We ran DFT-r2SCAN on the Zr5Sn3Se(10-10) surface (P63/mcm, #193) (ZrSnSe-terminated, with Zr beneath) and found that its work function is 4.2 eV.
We ran DFT-r2SCAN on the Y7Rh3(10-10) surface (P63mc, #186) (Y-terminated, with 2 Y beneath) and found that its surface energy is 1.1 J/m2.